MACE-MPA-0+D3(BJ) (machine-learned potential) predicts that the (11-20) surface of wurtzite AlAs (P63mc) (12.0 Å film) has a surface energy per unit area of 0.8 J m-2.

r2SCAN meta-GGA predicts that BaPbAlTaO6 (F-43m) has a directionally averaged hole effective mass (harmonic mean) of 0.868 mₑ, a Hill shear modulus of 103.3 GPa, an E_VRH of 261.2 GPa, a highest phonon frequency at q = 0 for the cell used in the calculation of 806.0 cm^-1, an excess enthalpy over a mechanical mixture of Fm-3m Ba₂AlTaO₆ and Fm-3m Pb₂AlTaO₆ of 1.632 meV atom⁻¹ and a ν_VRH of 0.264.

rev-vdW-DF2 predicts that a neutral vacant silicon site (VSi) (next to 1 Mo, 1 Nb, 5 Si and 3 W) in orthorhombic MoWNbSi₆ (Fmm2, No. 42) (27-atom cell) has a density of states within about 0.4 eV of the Fermi energy of 0.383 states/eV per atom.

GGA-PBEsol gives a zirconium atom occupying a tantalum lattice site (ZrTa) in tetragonal Nb₂TaHfC₄ (P4/mmm, No. 123) (1 in 4) a density of states within about 0.4 eV of the Fermi energy of 0.308 states/eV per atom.